DFT results

With transition-state theory on optB88-vdW//r2SCAN+rVV10 (no better than guessing on published processes), we obtain for the initial uptake of bis(ethylbenzene)molybdenum with no inhibitor on clean (110) surface of molybdenum in comparison with amorphous HfO₂ bearing 6.7 OH per square nanometer (precursor partial pressure 10 Pa) (remark: r2SCAN+rVV10 missed its lab check on sticking probabilities; first steps on ideal surfaces, not a film's selectivity; one patch of a glass that a learned potential made; the limits are for a further step that takes 1 s or no time; this approach missed its lab check on selectivity; uptake on HfO2 may be too low; uptake on Mo(110) may be too high) a lower limit of log10 of the uptake rate on Mo(110) over that on HfO2 (150 °C) of 0.0, a lower limit of log10 of the uptake rate on Mo(110) over that on HfO2 (250 °C) of 5.8, a lower limit of log10 of the uptake rate on Mo(110) over that on HfO2 (350 °C) of 5.8, a upper limit of log10 of the uptake rate on Mo(110) over that on HfO2 (150 °C) of 6.9, a upper limit of log10 of the uptake rate on Mo(110) over that on HfO2 (250 °C) of 9.4 and a upper limit of log10 of the uptake rate on Mo(110) over that on HfO2 (350 °C) of 10.8.